Computed values

formula & space group & case & functional & remark & result \\
\hline
Be$_2$Sn$_2$P$_3$As & C2, monoclinic & substitutional lead on the tin site, 1 out of 12 & hybrid DFT (HSE06) & - & computed widest gap near the Fermi level 1.350 eV; computed gap between filled and empty levels 1.350 eV \\
MgPd$_2$Ag$_6$ & C2/m, monoclinic & (001)-oriented surface, slab thickness = 12.0 Å & DFT (r2SCAN) & - & mean distance to the nearest neighbour 2.792 Å; distance between the film's outermost nuclei 10.19 Å; shortest distance between two atoms 2.728 Å \\
2H-MoSSe & P6$_3$mc, hexagonal & ultrathin sheet, 1-layer-thick film & r²SCAN+D3(BJ) & doubtful & electron affinity 4.53 eV \\
Pb$_7$Se$_3$Te$_4$ & Cm, monoclinic & neutral tellurium on the lead site (site 7 of 7), relative to the pure elements, supercell of 42 atoms & MACE-MPA-0 (machine-learned potential) & - & defect formation energy 1.49 eV \\
Ag$_5$Cu & Cm, monoclinic & (010)-oriented surface, slab thickness = 8.5 Å & PET-MAD-S 1.6 (machine-learned potential) & - & surface energy 1.12 J/m² \\
GeGaSbSe & - & substitutional aluminum on the germanium site in a sheet, 1 out of 9 & DFT (r2SCAN) & - & lattice constant a 3.934 Å; height between the outermost atoms 4.930 Å; mean distance from the doped site to its 4 nearest neighbours 2.610 Å; change in area per atom -1.341 % \\
Mg$_2$Ir$_3$Zn$_6$ & - & (100)-oriented slab, ca. 9 Å thick, in the ordered crystal's own setting, outermost Mg sites occupied by In & DFT (r2SCAN) & - & work function 4.27 eV \\
Rh$_2$AsSb & P2$_1$/c, monoclinic & (001)-oriented surface, slab thickness = 11.5 Å & r²SCAN+SOC & doubtful: it includes the strain energy of another functional's geometry & surface energy 1.45 J/m² \\
chalcopyrite MgGeAs$_2$ & - & substitutional tantalum on the germanium site, 1 out of 8 & PBE0 & doubtful & computed widest gap near the Fermi level 1.425 eV \\
Pb$_5$STe$_2$Se$_2$ & Imm2, orthorhombic & - & SevenNet-l3i5 (machine-learned potential) & - & volume 31.6 Å³ per atom \\
Mg2Nb2O7 & P-1 & neutral Mg-on-Nb antisite (6-fold site), 44-atom cell & hybrid DFT (HSE06) & - & mean outward shift of the defect site's first shell of neighbours 0.016 Å; largest shift of a host atom 0.496 Å \\
RhAuCu$_{14}$ & Amm2, orthorhombic & neutral gold on the copper site (site 1 of 7), 48 atoms per supercell & DFT (r2SCAN) & - & density of states within about 0.4 eV of the Fermi level 0.364 states/eV per atom \\